SnNbCl6 [C2/m]
functional: r2SCAN+rVV10 shifted to the HSE06 gap
calculated onset–gap separation (E_onset − E_gap): 0.20 eV
lowest photon energy with direct absorption coefficient α_dir ≥ 10 μm⁻¹: 1.31 eV
α at 589 nm (direct transitions only): 0.00 per μm
limiting efficiency of a 0.5-micrometre-thick solar cell based on the direct absorption spectrum: 18.8 %

Y3IrPt2Sn3 [P-62m]
functional: r²SCAN
maximum ρλ over the transport axes: 28.0 ×10⁻¹⁶ Ω m²

La2CdO2S2 [P42/nmc]
functional: r²SCAN
magnitude of e²qQ/h at the S site: 11.9 MHz
S NQR frequency ν_NQR (highest line): 6.36 MHz

Bi3SbTe2 [C2/c]
functional: r2SCAN+rVV10
calculated bandgap energy: 0.0 eV

MgCrF5 [P212121]
functional: r2SCAN+U
volume magnetization μ0M: 0.44 T

tetragonal Cr-Co-Ga compound CrCo5Ga4 [P4/mmm]
functional: r²SCAN
λ at the reflectance dip: 600 nm
reflectance at the dip minimum: 47 %

rhombohedral Ba-Ir-Pt compound Ba8IrPt3 [R-3m]
functional: r2SCAN+rVV10
average volume per atom: 44 A^3/atom

CuHgPtO4 [Imma]
functional: HSE
maximum absolute site-projected moment within Cu spheres: 0.73 μB
maximum absolute site-projected moment within O spheres: 0.12 μB

tetragonal Pd-Cu-Ga compound Pd5Cu4Ga [P4/mmm]
functional: r²SCAN
free-carrier plasma frequency: 5.12 eV
rms Fermi velocity ⟨v_F²⟩^(1/2): 7.50 ×10⁵ m/s
resistivity–mean free path product (ρλ): 14.8 ×10⁻¹⁶ Ω m²
minimum plasma frequency: 4.79 eV
maximum Drude plasma frequency: 5.27 eV
ρλ product along the best axis: 13.4 ×10⁻¹⁶ Ω m²

orthorhombic AgCuZrS3 (silver copper zirconium sulfide) [Cmcm]
functional: HSE
calculated bandgap energy: 1.4 eV

La2Rh4AlGe3 [P-4m2]
functional: r²SCAN
Fermi-level DOS projected onto La 5d orbitals (per eV per La atom): 1.00
Fermi-level DOS projected onto La 4f orbitals (per eV per La atom): 0.12
Fermi-level DOS projected onto Rh 4d orbitals (per eV per Rh atom): 0.60
Fermi-level DOS projected onto Al 3p orbitals (per eV per Al atom): 0.65
Fermi-level DOS projected onto Ge 4s orbitals (per eV per Ge atom): 0.053
Fermi-level DOS projected onto Ge 4p orbitals (per eV per Ge atom): 0.55

hexagonal Cs6MoP4 (cesium molybdenum phosphide) [P63mc]
functional: r2SCAN+SOC
SOC-induced valence-band spin splitting: 0.00 meV
energy separation of the spin-split conduction bands: 0.00 meV

hexagonal Co-Ni compound Co4Ni3 [P63/m]
functional: r²SCAN
logarithmic volume derivative of the magnetic moment: 0.46
bulk modulus B: 225 GPa

CsO2 [C2/m]
functional: r²SCAN
E_f: -1.0 eV/atom
measured: CsO2 (I4/mmm): formation enthalpy -289.5 kJ/mol (single crystal, 298 K)

rhombohedral Zn3GaRhO6 (zinc gallium rhodium oxide) [R3m]
functional: r²SCAN
avg. Bader vol. (Zn): 10.3 Å3
avg. Bader vol. (Ga): 7.7 Å3
avg. Bader vol. (Rh): 12.9 Å3
avg. Bader vol. (O): 11.9 Å3

NaCl-type HoTe
functional: r2SCAN+rVV10
bare conduction-electron plasma energy Ep: 6.11 eV
lowest volume plasmon energy Ep: 14.13 eV
localized surface plasmon resonance quality factor −ε1/ε2 at 633 nm: 0.80
total solar absorptance of an opaque surface: 40 %
luminous transmittance of a 10 nm thick film: 72 %
mean imaginary part of the interband dielectric function from 800 to 2500 nm: 2.3

tetragonal Ni-Rh-Ga compound NiRh4Ga5 [P4/mmm]
functional: r²SCAN
free-carrier plasma frequency: 4.47 eV
rms Fermi velocity ⟨v_F²⟩^(1/2): 4.91 ×10⁵ m/s
resistivity–mean free path product (ρλ): 15.5 ×10⁻¹⁶ Ω m²
minimum plasma frequency: 3.61 eV
maximum Drude plasma frequency: 4.85 eV
ρλ product along the best axis: 13.3 ×10⁻¹⁶ Ω m²

LuOI [P4/nmm]
functional: r2SCAN+rVV10
band gap pressure coefficient: 7.2 meV/GPa
calculated derivative of the band gap with respect to ln V: -0.21 eV
calculated slope of the minimum direct gap vs. ln(V/V0): 1.94 eV
bulk modulus B: 29.6 GPa

Ba2Al2O5 [Imma]
functional: r²SCAN
calculated density: 5.54 g/cm^3

rhombohedral K2Na2HgAs2 (potassium sodium mercury arsenide) [R-3m]
functional: r2SCAN+rVV10
effective mass of electrons: 0.27 m0

tetragonal ZrCu2Si2 (zirconium copper silicide) [I4/mmm]
functional: r²SCAN
average volume per atom: 14 A^3/atom

rhombohedral Sc-Co-Pt-Zn compound Sc4Co2PtZn [R-3m]
functional: r²SCAN
3d-projected electron count per Sc site in the occupied bands: 2.0
Sc 3d-band center vs. EF (occupied states): -1.98 eV
3d-projected electron count per Co site in the occupied bands: 7.8
Co 3d-band center vs. EF (occupied states): -1.98 eV
5d-projected electron count per Pt site in the occupied bands: 8.9
Pt 5d-band center vs. EF (occupied states): -4.10 eV

triclinic Tl4Nb2S11 (thallium niobium sulfide) [P-1]
functional: r2SCAN+rVV10
effective mass of electrons: 4.60 m0

orthorhombic Cs-Au compound CsAu [Cmcm]
functional: r2SCAN shifted to the HSE06 gap+SOC
long-wavelength index of refraction: 3.00
electronic contribution to the dielectric constant: 9.00
RI at 589 nm: 2.89
Δn (long-wavelength limit): 1.066
optical anisotropy Δn (589 nm): 1.107
lowest photon energy with direct absorption coefficient α_dir ≥ 1 μm⁻¹: 0.56 eV

monoclinic PuI2Cl6 [C2/c]
functional: r2SCAN+rVV10
calculated bandgap energy: 0.1 eV

orthorhombic NiCO3 [Pnma]
functional: r2SCAN+U shifted to the HSE06 gap
lowest photon energy with direct absorption coefficient α_dir ≥ 1 μm⁻¹: 5.20 eV
calculated onset–gap separation (E_onset − E_gap): 0.17 eV
lowest photon energy with direct absorption coefficient α_dir ≥ 10 μm⁻¹: 5.37 eV
α at 589 nm (direct transitions only): 0.00 per μm
limiting efficiency of a 0.5-micrometre-thick solar cell based on the direct absorption spectrum: 0.0 %

Na4CdTeO6 [C2]
functional: r2SCAN shifted to the HSE06 gap
long-wavelength index of refraction: 1.76
electronic contribution to the dielectric constant: 3.10
RI at 589 nm: 1.79
Δn (long-wavelength limit): 0.035
optical anisotropy Δn (589 nm): 0.038
reciprocal dispersive power: 34

alpha-LiAlH4
functional: r²SCAN
elastic stiffness C44: 11.6 GPa
elastic stiffness C55: 11.8 GPa
elastic stiffness C66: 9.9 GPa
elastic stiffness C15: -1.7 GPa
elastic stiffness C25: 0.2 GPa
elastic stiffness C35: -3.9 GPa

orthorhombic La-Ag-Zn compound LaAg2Zn3 [Cmcm]
functional: r²SCAN
imaginary dielectric function ε2 (interband only) at 0.5 eV: 91
imaginary dielectric function ε2 (interband only) at 0.75 eV: 53
imaginary dielectric function ε2 (interband only) at 1 eV: 36
imaginary dielectric function ε2 (interband only) at 1.25 eV: 27
imaginary dielectric function ε2 (interband only) at 1.5 eV: 23
imaginary dielectric function ε2 (interband only) at 2 eV: 20

monoclinic AuCrS4 (gold chromium sulfide) [P2/m]
functional: r²SCAN
modulus of elasticity in shear: 38.6 GPa
Young's modulus (Y): 93.1 GPa
Poisson's ratio: 0.21
calculated density: 5.35 g/cm^3
bulk modulus B: 49.2 GPa
universal anisotropy index A^U: 0.80

gamma-Ag2WO4 [Fd-3m]
functional: r²SCAN
effective mass of electrons: 0.66 m0

YSc [Pnma]
functional: r²SCAN
4d-projected electron count per Y site in the occupied bands: 2.2
Y 4d-band center vs. EF (occupied states): -1.06 eV
3d-projected electron count per Sc site in the occupied bands: 1.7
Sc 3d-band center vs. EF (occupied states): -0.87 eV